crystal; space group; experimental value; functional; result
Sc7Sn2B10; P-6m2; -; DFT-PBE; "calculated density 4.56 g/cm^3; energy above the convex hull of competing phases 24 meV atom⁻¹; atomization energy per atom 5.91 eV per atom; N(EF) 0.46 per eV per atom"
Mg4ZnO5; I4/m; -; DFT (r2SCAN); "calculated density 4.30 g/cm^3; energy above the convex hull of competing phases 17 meV atom⁻¹; atomization energy per atom 4.94 eV per atom"
NbNi3; Pmmn; -; DFT-PBE; "calculated density 9.01 g/cm^3; energy above the convex hull of competing phases -117 meV atom⁻¹; atomization energy per atom 5.63 eV per atom; N(EF) 0.69 per eV per atom"
K2TiAt6; P4/mnc; -; r2SCAN+rVV10; "calculated density 6.17 g/cm^3; energy above the convex hull of competing phases 10 meV atom⁻¹"
Sr2CrS3; P4/nmm; -; DFT (r2SCAN); "calculated density 3.62 g/cm^3; energy above the convex hull of competing phases 95 meV atom⁻¹; atomization energy per atom 4.50 eV per atom"
W4Si8N16Se3; P-1; -; r2SCAN+rVV10; "calculated density 5.81 g/cm^3; energy above the convex hull of competing phases 15 meV atom⁻¹; atomization energy per atom 6.11 eV per atom"
CaEu2BN3; P4/mmm; -; DFT (r2SCAN); "calculated density 6.07 g/cm^3; energy above the convex hull of competing phases 15 meV atom⁻¹; atomization energy per atom 5.10 eV per atom; N(EF) 0.16 per eV per atom"
LuOs; Pm-3m; -; DFT (r2SCAN); "calculated density 16.56 g/cm^3; energy above the convex hull of competing phases 184 meV atom⁻¹; atomization energy per atom 6.42 eV per atom; N(EF) 1.18 per eV per atom"
BaH2; P42/mnm; BaH2 (distorted PbCl2 type, Pnma): density = 4.15 g/cm³; DFT (r2SCAN); "calculated density 3.06 g/cm^3; energy above the convex hull of competing phases 180 meV atom⁻¹; atomization energy per atom 2.69 eV per atom"
Sr2FeSbO6; C2/m; -; r2SCAN+U; "calculated density 5.97 g/cm^3; energy above the convex hull of competing phases -41 meV atom⁻¹"
EuPdGa; Pnma; -; DFT (r2SCAN); "calculated density 8.64 g/cm^3; energy above the convex hull of competing phases -20 meV atom⁻¹; atomization energy per atom 3.82 eV per atom; N(EF) 0.91 per eV per atom"
KCoO2; P41212; KCoO2 (tetragonal, P4/nmm): density = 3.65 g/cm³ (powder, directly measured, not X-ray density); r2SCAN+U; "calculated density 3.43 g/cm^3; energy above the convex hull of competing phases 44 meV atom⁻¹"
CoWCl5; Cmme; -; r2SCAN+U; "calculated density 3.47 g/cm^3; energy above the convex hull of competing phases 55 meV atom⁻¹"
BiCmBr6; R-3; -; r2SCAN+rVV10; "calculated density 5.28 g/cm^3; energy above the convex hull of competing phases 93 meV atom⁻¹; atomization energy per atom 3.29 eV per atom"
Y2BeB2O7; P-421m; -; DFT (r2SCAN); "calculated density 4.59 g/cm^3; atomization energy per atom 6.99 eV per atom"
lithium niobite (LiNbO2); -; -; DFT-PBE; "calculated density 5.63 g/cm^3; energy above the convex hull of competing phases -91 meV atom⁻¹; atomization energy per atom 6.10 eV per atom"